compound; symmetry; method; shear modulus [GPa]; modulus of elasticity in tension [GPa]
Li2 O4 Si1 Zn1; I-42m; r2SCAN; 58; 147
ordered W0.25Mo0.75Si2; C222; r2SCAN; 184; 434
Rh1 Ru1 Si1; Pnma; r2SCAN; 100; 265
Li2 S1 Se3 Ta2; P3m1; r2SCAN; 55.4; 135
Mg1 Pd2 Sb1; Fm-3m; PBE; 29; 79
Ca2MnTiO6; P21/c; r2SCAN+U; 114; 287
C2 K1 N3; R3; r2SCAN+rVV10; 34; 87
Sr3Ga2As4; C2/c; r2SCAN; 28; 70